First-principles data

We ran PBEsol on monoclinic BaGdO2 in C2/m and found that its density of states within about 0.4 eV of the Fermi level is 0.464 states/eV per atom, its spin polarisation near the Fermi level is -44.28 % and its largest spin moment on one atom is 6.732 μB. We ran HSE06 on the neutral N_i defect in cubic Ca2PtAu in Fm-3m (32 atoms/cell) and found that its density of states within about 0.4 eV of the Fermi level is 0.330 states/eV per atom. We ran r²SCAN on the Ta_Fe defect in B2 FeSi (substitution level 1/16) and found that its density of states within about 0.4 eV of the Fermi level is 0.360 states/eV per atom. We ran optB88-vdW on Sc substituting for Ti (site 1 of 2) in Ti in C2/m (1 in 36) and found that its density of states within about 0.4 eV of the Fermi level is 1.478 states/eV per atom. We ran PBEsol on rhombohedral Ca2PtSi in R3m and found that its density of states within about 0.4 eV of the Fermi level is 0.674 states/eV per atom. We ran rev-vdW-DF2 on the S_N defect (site 3 of 4) in triclinic ordered Hf0.875Zr0.125N in P-1 (substitution level 1/16) and found that its density of states within about 0.4 eV of the Fermi level is 0.306 states/eV per atom. We ran SG4 on the neutral V_Ag defect in tetragonal AgCuAl3 in I4mm (45 atoms/cell) (remark: doubtful) and found that its density of states within about 0.4 eV of the Fermi level is 0.346 states/eV per atom. When orthorhombic BaAgO2 in Cmmm is calculated with PBEsol (remark: doubtful: it relaxed to a cell whose proportions differ from the given one's by over 8%), the density of states within about 0.4 eV of the Fermi level is 0.222 states/eV per atom, the shear modulus (Hill average) is 50.65 GPa, the Young's modulus (Hill average) is 129.5 GPa, the Poisson's ratio (Hill average) is 0.278, the longitudinal speed of sound in a polycrystal is 4.830 km/s and the transverse speed of sound in a polycrystal is 2.676 km/s. When the neutral V_Pt defect (site 2 of 4) in trigonal ordered PtSe1.5Te0.5 in P3m1 (36 atoms/cell) is calculated with HSE06+D3(BJ), the density of states within about 0.4 eV of the Fermi level is 0.245 states/eV per atom. When the neutral V_Ge defect (5-fold site) in tetragonal ordered SrPd2Ge1.5Si0.5 in P-4m2 (30 atoms/cell) is calculated with HSE06, the density of states within about 0.4 eV of the Fermi level is 0.349 states/eV per atom. We ran LDA on monoclinic Sn7Ge3Si4 in Cm and found that its density of states within about 0.4 eV of the Fermi level is 0.183 states/eV per atom. We ran r²SCAN on rhombohedral Ir3NiB3 in R-3 and found that its density of states within about 0.4 eV of the Fermi level is 0.345 states/eV per atom. We ran MS-PBEl on the neutral Sc_Zn defect (next to 3 Ca, 1 Mg, 4 Sc and 6 Zn) in rhombohedral CaMgSc2Zn4 in R-3m (32 atoms/cell) and found that its density of states within about 0.4 eV of the Fermi level is 0.602 states/eV per atom. When TaTiNb5Pd in Immm is calculated with r2SCAN-L, the density of states within about 0.4 eV of the Fermi level is 1.287 states/eV per atom. When monoclinic ordered Be2Hf0.5Zr0.5 in C2/m is calculated with r²SCAN, the density of states within about 0.4 eV of the Fermi level is 0.562 states/eV per atom and the energy of mixing from Be2Hf and Be2Zr in the P6/mmm structure is 1.017 meV/atom. We ran HSE06 on cubic Ni2B in Fm-3m and found that its density of states within about 0.4 eV of the Fermi level is 0.266 states/eV per atom. When trigonal Ca3PtGa3Sn2 in P31m is calculated with PBEsol, the density of states within about 0.4 eV of the Fermi level is 0.376 states/eV per atom. When a neutral Rh-on-Ge antisite (site 4 of 4) in Rh3IrGe4 in Pm (32-atom cell) is calculated with HSE12s, the density of states within about 0.4 eV of the Fermi level is 0.350 states/eV per atom. When tetragonal SrPtSi in P4/nmm is calculated with LDA, the density of states within about 0.4 eV of the Fermi level is 0.602 states/eV per atom. When the Ge_Al defect in tetragonal FeAl2B2 in P4/mbm (substitution level 1/16) is calculated with HSE06 (remark: doubtful: the cell isn't fully relaxed), the density of states within about 0.4 eV of the Fermi level is 0.183 states/eV per atom, the spin polarisation near the Fermi level is -17.88 %, the net spin moment of the cell is 9.309 μB and the largest spin moment on one atom is 1.637 μB. When Cr substituting for Fe (site 2 of 3) in Fe2Co3Ge in P-3m1 (1 in 12) is calculated with PBEsol, the density of states within about 0.4 eV of the Fermi level is 0.904 states/eV per atom, the spin polarisation near the Fermi level is -51.56 %, the net spin moment of the cell is 57.86 μB and the largest spin moment on one atom is 2.807 μB. When the O_N defect (next to 1 Ti and 3 W) in trigonal TiWN2 in P3m1 (6.25% O doping) is calculated with PBEsol, the density of states within about 0.4 eV of the Fermi level is 0.528 states/eV per atom. When TiPdZn2 in F-43m is calculated with PBEsol, the density of states within about 0.4 eV of the Fermi level is 0.479 states/eV per atom. We ran PBEsol on the neutral Pt_i defect in tetragonal YPtAu2 in I-4m2 (36 atoms/cell) and found that its density of states within about 0.4 eV of the Fermi level is 0.348 states/eV per atom. When the neutral Ta_Sn defect (site 2 of 2) in trigonal ordered TaSnS3.5Se0.5 in P3m1 (48 atoms/cell) is calculated with HSEsol, the density of states within about 0.4 eV of the Fermi level is 0.293 states/eV per atom. When the Zn_Mn defect in tetragonal Mn2FeCo in I4/mmm (substitution level 1/16) is calculated with r²SCAN, the density of states within about 0.4 eV of the Fermi level is 1.255 states/eV per atom, the spin polarisation near the Fermi level is 2.27 %, the net spin moment of the cell is 72.33 μB and the largest spin moment on one atom is 2.879 μB. When Na substituting for Ca (11-fold site) in Ca2Pd3Sn2 in R3m (25% Na) is calculated with r²SCAN, the density of states within about 0.4 eV of the Fermi level is 0.460 states/eV per atom. When Se substituting for B in Sc3TlB in R-3m (1 in 7) is calculated with HISS, the density of states within about 0.4 eV of the Fermi level is 0.451 states/eV per atom. When orthorhombic Ta5Ru6Pt in Immm is calculated with HLE17, the density of states within about 0.4 eV of the Fermi level is 0.736 states/eV per atom. We ran PBEsol on cubic CaPtP in P2_13 and found that its density of states within about 0.4 eV of the Fermi level is 0.333 states/eV per atom, its shear modulus (Hill average) is 32.94 GPa, its Young's modulus (Hill average) is 89.05 GPa, its elastic constant C11 is 133.5 GPa, its elastic constant C12 is 83.56 GPa and its elastic constant C44 is 39.65 GPa. We ran PBEsol on the neutral Ga_i defect in hexagonal TiMnGaC in P6_3mc (32 atoms/cell) and found that its density of states within about 0.4 eV of the Fermi level is 0.604 states/eV per atom, its spin polarisation near the Fermi level is 3.48 % and its largest spin moment on one atom is 1.191 μB. We ran r²SCAN on the neutral W_Ni defect in orthorhombic WMoRuNi in Pmmm (32 atoms/cell) and found that its density of states within about 0.4 eV of the Fermi level is 0.675 states/eV per atom.